DFT results

At the RPBE level, Rh bulk self-diffusion (remark: the same calculation in r2SCAN missed its lab check) shows a vacancy formation energy Ev^f (Rh) of 1.70 eV and a formation energy of the Rh self-interstitial atom (SIA) of 6.00 eV.